Calculated properties

- film of Imm2 Cu2SnTe3(101) on Fm-3m CeO2(111): r2SCAN+rVV10 shortest distance across 1.89 Å, interface dipole 0.0389 eV
- film of R-3m PdCoO2(01-12) on F-43m AlP(110): r2SCAN+rVV10 shortest distance across 1.81 Å, interface dipole -0.00794 eV
- P4/mbm Mo3B2(100) on P-3m1 BaMg2As2(10-11): r2SCAN+rVV10 shortest distance across 2.34 Å, interface dipole 1.94 eV
- film of P3121 GeO2(10-10) on P41212 SiO2(101), fit 2: r2SCAN+rVV10 shortest distance across 1.63 Å
- film of Fm-3m HfN(100) on Pmn21 Cu3PSe4(010): r2SCAN+rVV10 shortest distance across 2.60 Å, interface dipole -2.40 eV
- film of Fm-3m Ag(111) on P63mc ZnO(11-20): r2SCAN+rVV10 shortest distance across 2.35 Å, interface dipole -0.504 eV
- P63/mmc TaS2(0001) on Pbcn MgTe2O5(110): r2SCAN+rVV10 shortest distance across 2.97 Å, interface dipole -0.0792 eV
- film of I4/mmm TiAl3(112) on I-4 ZnGa2S4(100): r2SCAN+rVV10 shortest distance across 2.34 Å, interface dipole -1.39 eV